Q: What does GFN1-xTB (tight binding) give for a neutral Ge vacancy defect (v_{Ge}) (site 6 of 6) in trigonal ordered Ge0.75Si0.25 in P3m1 (cell size N_atoms = 32)?
A: The calculated energy gap between occupied and unoccupied states is 0.000 eV.

Task: estimate the DFT (PBEsol) result for a (110) film of RuIr (about 8 Å thick ({100} on the underlying cubic axes), with Ag for the outermost Ir).
Answer: DOS within ~0.2 eV of E_F 1.221 states/eV per atom

Q: What does PW91 give for a (0001)-oriented surface of hcp Ge (10.0 Å slab) (remark: doubtful: it includes the strain energy of another functional's geometry)?
A: The surface formation energy is 0.39 J/m^2.
In the lab, Ge (Fd-3m) shows a surface energy of 1.06 J/m² ({111} implied).

Task: estimate the DFT (PBE) result for a (10-10)-oriented surface of rhombohedral Li4SrP2 in R-3m (3.7 Å slab).
Answer: E_vac − E_F 2.39 eV

Q: What does vdW-DF-cx give for a (001)-oriented surface of rutile SnO2 (6.4 Å slab)?
A: The calculated minimum direct band gap is 0.688 eV.
Experiment gives SnO2 (P42/mnm) a band gap of 3.7 eV (n-type).

Task: estimate the SevenNet-0 (machine-learned potential) result for trigonal InGaNAs in P3m1.
Answer: formation enthalpy 0.18 eV/atom

Task: estimate the vdW-DF-cx result for the (001) surface of TaNb2C3 in Immm (19.0 Å film) (remark: doubtful: it includes the strain energy of another functional's geometry).
Answer: surface formation energy 3.54 J/m^2

Q: What does DFT (PBEsol) give for a (111)-oriented surface of antifluorite Mg2Ge in Fm-3m (11.0 Å slab)?
A: The average nearest-neighbor distance ⟨d_NN⟩ is 2.720 angstrom, the distance between the top and bottom atomic planes of the slab is 8.835 angstrom and the shortest nearest-neighbor distance is 2.684 angstrom.

Task: estimate the PBE+D3(BJ) result for a freestanding sheet of monoclinic VSnS3Se in Cm (thickness 1 layer).
Answer: DOS within ~0.2 eV of E_F 0.483 states/eV per atom, spin polarization P close to the Fermi level 55.55 % and maximum local spin moment 0.915 μ_B

Task: estimate the MACE-MPA-0 (machine-learned potential) result for a neutral Al vacancy defect (v_{Al}) (site 1 of 4) in tetragonal Au4Al5Zn3 in P-42m (24-atom cell, chemical potentials of the pure elements).
Answer: defect formation enthalpy ΔH_f 1.47 eV

Task: estimate the r2SCAN+D3(BJ) result for orthorhombic InGaAlAsSb2 in C222.
Answer: calculated E_gap 0.00 eV

Q: What does PBE+D3 give for a (11-20)-oriented surface of trigonal CuAlNCl in P3m1 (4.9 Å slab)?
A: The calculated minimum direct band gap is 1.100 eV.